DFT results

## Re2SCl12 (space group P21/m, no. 11)
r2SCAN+rVV10 shifted to the HSE06 gap results
theoretical onset–gap separation (E_onset − E_gap): 0.04 eV
E_onset (direct absorption, α = 10/μm): 2.95 eV
direct absorption coefficient at 589 nm: 0.00 per μm
limiting efficiency of a 0.5-micrometre-thick solar cell based on the direct absorption spectrum: 9.6 %

## Sc2Ti4In3C3 (space group C2/c)
DFT-r2SCAN results
electron occupation of the 3d subshell per scandium atom: 1.8
scandium 3d band centre (filled states only, Fermi level at zero): -2.15 eV
electron occupation of the 3d subshell per titanium atom: 2.8
titanium 3d band centre (filled states only, Fermi level at zero): -2.12 eV
electron occupation of the 5s subshell per indium atom: 1.2
indium 5s band centre (filled states only, Fermi level at zero): -5.51 eV

## FePt8Cu2 (space group C2/m, no. 12)
DFT-r2SCAN results
elastic stiffness C46: -1.4 GPa

## PdAg2Au8 (space group C2/m, no. 12)
DFT-r2SCAN results
G-modulus: 27.5 GPa
tensile modulus: 77.6 GPa
Poisson's ratio (μ): 0.41
mass density: 16.7 g/cc
bulk modulus B: 147 GPa
universal anisotropy: 0.97